Computed values

compound & system & theory & remark & atomic s spin population ρs in the PAW sphere [electrons] & p-orbital spin population in the atom's PAW sphere [electrons] \\
\hline
reduced-density amorphous InGaZnO4 (ρ = 5.24 g cm⁻³) & O atom (neighbours Ga at 1.95 Å (which has 5 O), In at 2.17 Å (6 O), In at 2.19 Å (5 O), In at 2.20 Å (4 O); 3.11 Å from the defect) at an O vacancy holding one H (charge 0; as H on metal; the missing O was bonded to 1 In, 1 Ga and 1 Zn; nearest metals Zn at 2.1 Å, Ga at 2.2 Å, In at 2.3 Å, Zn at 2.8 Å and In at 3.0 Å) & HSE06 on r2SCAN geometries & a learned potential made the glass; this form is never the stable one in HSE06 & 0.009 & 0.051 \\